Compound; Case; Functional; Remark; Result
polar orthorhombic (Pca21) Hf0.5Zr0.5O2 with Ti on 6.25% of the cation sites; (001) film at +2% biaxial strain, one quasi-random Hf15Zr15Ti2O64 cell; PBEsol; not checked against measurements; "ε_r^S (static, mean) 29.1; film k value (static, out-of-plane, fixed strain) 29.7; average ion-clamped dielectric constant ε_∞ 5.43; ε_11^S (static, a = long axis) 23.9; ε_22^S (static) 33.8; clamped static relative permittivity along the polar axis c 29.7"
ZrO₂ in the monoclinic P21/c phase, Ta substituting on 12.5% of cation sites and N on 6.25% of anion sites; zero external stress, random alloy modelled by one Zr₂₈Ta₄O₆₀N₄ SQS; LDA; -; "ε_r^S (static, mean) 20.7; ε_min^S (static, smallest principal value) 16.7; median principal value of the static relative permittivity tensor, constant strain 22.4; highest principal static k value at fixed strain 22.9"
tetragonal P42/nmc HfO₂; epitaxially strained to the (011) plane of the polar phase at 0% biaxial strain, in its own lowest-energy orientation; PBEsol; "the same calculation in r2SCAN+rVV10 missed its lab check; functionals disagree widely"; "ε_r^S (static, mean) 111.0; out-of-plane static permittivity at fixed strain, fourfold axis in plane 186.2; ε_min^S (static, smallest principal value) 17.6; median principal value of the static relative permittivity tensor, constant strain 129.2; highest principal static k value at fixed strain 186.2"
Ca-doped monoclinic HfO₂ (P21/c) with Ca on 9.38% of cation sites and charge-compensating vacancies on 4.69% of O sites; zero external stress, random alloy modelled by one Hf₂₉Ca₃O₆₁ SQS; LDA; -; "ε_r^S (static, mean) 16.6; ε_min^S (static, smallest principal value) 14.6; median principal value of the static relative permittivity tensor, constant strain 17.0; highest principal static k value at fixed strain 18.1"
monoclinic HfO₂ (P21/c) alloyed with Sn at 25% of the metal sites; zero external stress, random alloy modelled by one Hf₂₄Sn₈O₆₄ SQS; r2SCAN; -; "ε_r^S (static, mean) 18.7; ε_min^S (static, smallest principal value) 14.3; median principal value of the static relative permittivity tensor, constant strain 18.7; highest principal static k value at fixed strain 23.0"
polar orthorhombic (Pca21) ZrO2 with Ba on 3.12% of the cation sites and compensating vacancies on 1.56% of the O sites; (001) film at -2% biaxial strain, one quasi-random Zr31BaO63 cell; r2SCAN+rVV10; not checked against measurements; "ε_r^S (static, mean) 23.7; film k value (static, out-of-plane, fixed strain) 27.0; average ion-clamped dielectric constant ε_∞ 5.04; ε_11^S (static, a = long axis) 20.4; ε_22^S (static) 23.7; clamped static relative permittivity along the polar axis c 27.0"
monoclinic (P21/c) HfO2 with Ba on 3.12% of the cation sites and compensating vacancies on 1.56% of the O sites; clamped to the polar phase's (111) plane at -2% biaxial strain, in its own lowest orientation, one quasi-random Hf31BaO63 cell; r2SCAN+rVV10; "not checked against measurements; the monoclinic phase is strongly distorted"; "ε_r^S (static, mean) 23.8; low-frequency clamped dielectric constant normal to the film, long axis at about 55° and twofold axis at about 55° to the normal, normal within its acute angle 26.7; average ion-clamped dielectric constant ε_∞ 4.56; ε_min^S (static, smallest principal value) 18.4; median principal value of the static relative permittivity tensor, constant strain 21.6; highest principal static k value at fixed strain 31.2"
La-doped tetragonal (P42/nmc) HfO₂ with La on 12.5% of cation sites and compensating vacancies on 3.12% of O sites; epitaxially strained to the (001) plane of the polar phase at -2% biaxial strain, in its own lowest-energy orientation, single Hf₂₈La₄O₆₂ SQS; LDA; "the same calculation in r2SCAN+rVV10 missed its lab check; the tetragonal cell is distorted, and is tetragonal only on average"; "ε_r^S (static, mean) 30.5; out-of-plane static permittivity at constant strain, with the four-fold axis perpendicular to the film 26.4; ε_min^S (static, smallest principal value) 23.0; median principal value of the static relative permittivity tensor, constant strain 25.5; highest principal static k value at fixed strain 43.0"
tetragonal (P42/nmc) Hf0.5Zr0.5O2 with Y on 6.25% of the cation sites and Ta on 6.25% of the cation sites; clamped to the polar phase's (001) plane at 0% biaxial strain, in its own lowest orientation, one quasi-random Hf14Zr14Y2Ta2O64 cell; r2SCAN+rVV10; "this method missed its lab check; linear only in small fields"; "ε_r^S (static, mean) 64.0; out-of-plane static permittivity at fixed strain, fourfold axis in plane 95.7; ε_min^S (static, smallest principal value) 19.4; median principal value of the static relative permittivity tensor, constant strain 76.4; highest principal static k value at fixed strain 96.4"
ZrO₂ in the polar orthorhombic Pca2_1 structure with Y replacing 6.25% and Sc replacing 6.25% of the cations, charge-balanced by vacancies on 3.12% of the O sites; zero external stress, random alloy modelled by one Zr₂₈Y₂Sc₂O₆₂ SQS; LDA; a more distorted form of the stress-free polar phase is lower; "ε_r^S (static, mean) 30.2; ε_11^S (static, a = long axis) 21.5; ε_22^S (static) 26.4; clamped static relative permittivity along the polar axis c 42.5"
Ruddlesden-Popper form of Ca₃Hf₂O₇; (001) film at +2% biaxial strain, space group Cmc21, the ideal Ruddlesden-Popper cell's axes a ≤ b, single domain at 0 K and fixed strain; LDA; not checked against measurements; "average static dielectric constant 24.0; out-of-plane static κ 18.5; static dielectric constant ε_0 in the a direction 26.8; static permittivity ε_b 26.8; static permittivity ε_c 18.5"
polar orthorhombic ZrO₂ (space group 29) with cation-site La at 6.25% and compensating O vacancies on 1.56% of the O sublattice; film orientation (001), +3% biaxial strain, Zr₃₀La₂O₆₃ simulation cell, one quasi-random structure; r2SCAN+rVV10; not checked against measurements; "ε_r^S (static, mean) 30.6; film k value (static, out-of-plane, fixed strain) 32.9; average ion-clamped dielectric constant ε_∞ 4.97; ε_11^S (static, a = long axis) 23.2; ε_22^S (static) 35.7; clamped static relative permittivity along the polar axis c 32.9"